HSE06 on r²SCAN geometries gives an O atom (bonded to 3 Ga; 2.86 Å from the defect) at an O vacancy (charge +2; the missing O was bonded to 3 Ga; nearest metals Ga at 1.8 Å, Ga at 1.9 Å, Ga at 3.3 Å, Ga at 3.5 Å and Ga at 3.6 Å) in amorphous In-Ga oxide (In:Ga = 1:5) (remark: such values missed their lab check; a learned potential made the glass; includes a lasting rearrangement of the glass) a ¹⁷O C_Q of 6.04 MHz.

LAK on r²SCAN geometries gives an O atom (bonded to 3 Ga; 2.73 Å from the defect) at an O vacancy (charge 0; the missing O was bonded to 3 Ga; nearest metals Ga at 1.6 Å, Ga at 1.7 Å, Ga at 1.8 Å, Ga at 3.2 Å and Ga at 3.4 Å) in glassy Ga2O3 (remark: such values missed their lab check; a learned potential made the glass) a ¹⁷O C_Q of 5.21 MHz.

HSE06 on r²SCAN geometries gives an O atom (bonded to 2 In and 2 Ga; 3.45 Å from the defect) at interstitial H (charge -1; as a hydroxyl; nearest metals In at 2.5 Å, In at 2.5 Å, In at 2.6 Å, In at 2.8 Å and Ga at 3.0 Å) in a-InGaO (In:Ga = 1:1) (remark: such values missed their lab check; a learned potential made the glass; metals trap two of the electrons, and in HSE06 such forms are almost never as stable as charge +1; includes a lasting rearrangement of the glass) a ¹⁷O C_Q of 1.65 MHz.

DFT-r2SCAN predicts that an O atom (bonded to 3 In and 1 Zn; 2.97 Å from the defect) at an O vacancy with one H 4.0 Å away (charge -1; as H on metal; the missing O was bonded to 2 In and 2 Zn; the metals nearest to the vacant site are Ga at 1.6 Å, In at 1.6 Å, Zn at 2.1 Å, Ga at 3.2 Å and Zn at 3.4 Å) in In-Ga-Zn oxide (amorphous, 3:1:1 metal atomic ratio) (remark: such values missed their lab check; a learned potential made the glass; it may ionize in a larger cell; metals trap two of the electrons, and in HSE06 such forms are almost never as stable as charge +1) has a ¹⁷O C_Q of 2.84 MHz and a quadrupolar asymmetry parameter η_Q of 0.14.

DFT-r2SCAN gives an O atom (bonded to 1 Ga and 2 Zn; 3.01 Å from the defect) at an O vacancy (charge +2; the missing O was bonded to 1 Ga and 3 Zn; nearest metals Zn at 2.3 Å, Zn at 2.5 Å, Zn at 2.6 Å, Ga at 2.8 Å and Zn at 3.2 Å) in In-Ga-Zn oxide (amorphous, 1:3:6 metal atomic ratio) (remark: such values missed their lab check; a learned potential made the glass; includes a lasting rearrangement of the glass) a ¹⁷O C_Q of 4.53 MHz and a quadrupolar asymmetry parameter η_Q of 0.60.

r²SCAN with semicore states gives an O atom (bonded to 4 Zn at 1.87 to 1.96 Å) in a-GaZnO (Ga:Zn = 1:5) (defect-free quenched configuration #6) (remark: such values missed their lab check; a learned potential made the glass) a ¹⁷O C_Q of -1.55 MHz.

DFT-r2SCAN predicts that an O atom (bonded to 3 In and 1 Zn; 3.84 Å from the defect) at an O vacancy (charge +2; the missing O was bonded to 2 In and 2 Zn; nearest metals In at 2.4 Å, In at 2.4 Å, Zn at 2.6 Å, Zn at 3.4 Å and Zn at 3.5 Å) in In-Ga-Zn oxide (amorphous, 2:1:3 metal atomic ratio) (remark: such values missed their lab check; a learned potential made the glass) has a ¹⁷O C_Q of 2.20 MHz and a quadrupolar asymmetry parameter η_Q of 0.21.

HSE06 on r²SCAN geometries gives an O atom (bonded to 2 In and 1 Ga; 2.50 Å from the defect) at an O vacancy with one H 4.1 Å away (charge -1; as H on metal; the missing O was bonded to 3 In and 1 Ga; the metals nearest to the vacant site are In at 1.6 Å, In at 1.7 Å, In at 2.5 Å, In at 3.3 Å and In at 3.4 Å) in In-Ga-Zn oxide (amorphous, 4:1:1 metal atomic ratio) (remark: such values missed their lab check; a learned potential made the glass; it may ionize in a larger cell; metals trap two of the electrons, and in HSE06 such forms are almost never as stable as charge +1) a ¹⁷O C_Q of 6.21 MHz.

LAK on r²SCAN geometries predicts that an O atom (bonded to 3 In at 2.06 to 2.28 Å) in a-InGaO (In:Ga = 2:1) (defect-free quenched configuration #3) (remark: such values missed their lab check; a learned potential made the glass) has a ¹⁷O C_Q of 5.98 MHz.

LAK on r²SCAN geometries predicts that an O atom (bonded to 1 In and 3 Zn at 1.94 to 2.15 Å) in In-Ga-Zn oxide (amorphous, 1:1:2 metal atomic ratio) (defect-free quenched configuration #8) (remark: such values missed their lab check; a learned potential made the glass) has a ¹⁷O C_Q of 2.95 MHz.

DFT-r2SCAN gives an O atom (bonded to 2 In and 1 Zn; to 2 In and 2 Zn without the defect; 1.61 Å from the defect) at interstitial H (charge +1; as a hydroxyl; nearest metals Zn at 2.3 Å, In at 2.7 Å, Zn at 2.8 Å, In at 2.9 Å and Zn at 3.0 Å) in a-InZnO (In:Zn = 1:2) (remark: such values missed their lab check; a learned potential made the glass; includes a lasting rearrangement of the glass) a ¹⁷O C_Q of 3.44 MHz and a quadrupolar asymmetry parameter η_Q of 0.41.

DFT-r2SCAN gives an O atom (bonded to 4 In; 2.43 Å from the defect) at an O vacancy (charge +2; the missing O was bonded to 2 In and 2 Zn; nearest metals Zn at 2.4 Å, In at 2.6 Å, Zn at 2.6 Å, In at 2.7 Å and In at 3.3 Å) in In-Ga-Zn oxide (amorphous, 5:1:3 metal atomic ratio) (remark: such values missed their lab check; a learned potential made the glass; includes a lasting rearrangement of the glass) a ¹⁷O C_Q of -3.19 MHz and a quadrupolar asymmetry parameter η_Q of 0.64.

DFT-r2SCAN gives an O atom (bonded to 1 In and 3 Zn; to 4 Zn without the defect; 3.83 Å from the defect) at an O vacancy holding one H (charge -1; as H on metal; the missing O was bonded to 3 In and 1 Zn; nearest metals Zn at 1.8 Å, In at 1.9 Å, Zn at 2.0 Å, In at 2.8 Å and In at 3.7 Å) in amorphous In-Zn oxide (In:Zn = 1:3) (remark: such values missed their lab check; a learned potential made the glass; it may ionize in a larger cell; metals trap two of the electrons, and in HSE06 such forms are almost never as stable as charge +1; includes a lasting rearrangement of the glass) a ¹⁷O C_Q of 1.90 MHz and a quadrupolar asymmetry parameter η_Q of 0.26.

LAK on r²SCAN geometries predicts that an O atom (bonded to 2 In and 2 Ga at 1.87 to 2.50 Å) in amorphous In-Ga-Zn oxide (In:Ga:Zn = 1:4:1) (defect-free, quenched sample 8) (remark: such values missed their lab check; a learned potential made the glass) has a ¹⁷O C_Q of 3.76 MHz.

LAK on r²SCAN geometries predicts that an O atom (neighbours Ga at 1.83 Å (which has 5 O), Ga at 1.92 Å (4 O), Zn at 1.99 Å (5 O); 2.48 Å from the defect) at interstitial H (charge -1; as H on metal; nearest metals Ga at 1.7 Å, Ga at 1.8 Å, Zn at 2.7 Å, Zn at 3.0 Å and Ga at 3.1 Å) in a-GaZnO (Ga:Zn = 2:1) (remark: such values missed their lab check; a learned potential made the glass; usually not the lowest form at this charge) has a ¹⁷O C_Q of 4.51 MHz and a quadrupolar asymmetry parameter η_Q of 0.29.

DFT-r2SCAN predicts that an O atom (bonded to 1 In and 2 Ga; 2.62 Å from the defect) at interstitial H (charge -1; as H on metal; nearest metals In at 1.8 Å, In at 2.3 Å, Ga at 2.4 Å, Ga at 2.7 Å and Ga at 3.1 Å) in In-Ga-Zn oxide (amorphous, 1:3:2 metal atomic ratio) (remark: such values missed their lab check; a learned potential made the glass; usually not the lowest form at this charge; includes a lasting rearrangement of the glass) has a ¹⁷O C_Q of -5.86 MHz and a quadrupolar asymmetry parameter η_Q of 0.68.